Computed values

Compound  Symmetry  Case  Method  Result
tetragonal NbTe4  P4/mcc  biaxial ε_∥ = +0.75%, (100) plane  N12  strain-induced change in total energy 0.432 meV/atom; mean biaxial stress (tension positive) 0.602 GPa
karrooite (MgTi2O5)  Cmcm  +1.6% biaxial strain in (010), no Poisson relaxation  PBEsol  strain-induced change in total energy 6.407 meV/atom; mean biaxial stress (tension positive) 5.911 GPa
orthorhombic AlMo5  Cmmm  +1.5% biaxial strain in (010), no Poisson relaxation  EAM (force field)  strain-induced change in total energy 9.755 meV/atom; mean biaxial stress (tension positive) 6.296 GPa
tetragonal Co4Pt5Cu  P4/mmm  biaxial ε_∥ = +3%, (001) plane  EAM (force field)  strain-induced change in total energy 10.05 meV/atom; mean biaxial stress (tension positive) 3.926 GPa
orthorhombic Mo3RuCN  Imm2  [100] axis strained by +1%, remaining dimensions unchanged  r2SCAN  strain-induced change in total energy 2.063 meV/atom; σ (uniaxial, tension positive) 5.590 GPa
PbO2  Pnma  +2% uniaxial strain along [010]  r2SCAN  strain-induced change in total energy 1.799 meV/atom; σ (uniaxial, tension positive) 2.270 GPa
LiNbO3-type MgTiO3  R3c  +0.75% uniaxial strain along [1-100]  SevenNet-0 (machine-learned potential)  strain-induced change in total energy 0.343 meV/atom; σ (uniaxial, tension positive) 1.379 GPa
tetragonal TaCr8  I4/mmm  sheared by +1.12% between the [100] and [001] axes  PET-OMat-S (machine-learned potential)  strain-induced change in total energy 0.445 meV/atom; shearing stress 1.007 GPa